With transition-state theory on rev-vdW-DF2//r2SCAN+rVV10, we obtain for H2 adsorbed on a full inhibitor layer of methanesulfonic acid (bound by MeSO3H + OH* → CH3SO3* + H2O; 3.4 per nm²) on amorphous SiO2 with 4.1 OH per 100 Å² of surface (1.45 nm² of surface per supercell) (remark: r2SCAN+rVV10 missed its lab check on layers' densities and losses; one patch of a glass that a learned potential made; the slab has a lower form) a molecular desorption activation energy from the local Arrhenius slope at 250 °C of 0.02 eV, a log10 of the molecular desorption rate constant in s⁻¹ at 150 °C of 12.6, a log10 of the molecular desorption rate constant in s⁻¹ at 250 °C of 12.6, a log10 of the molecular desorption rate constant in s⁻¹ at 350 °C of 12.7 and a log10 of the molecular desorption rate constant in s⁻¹ at 450 °C of 12.7.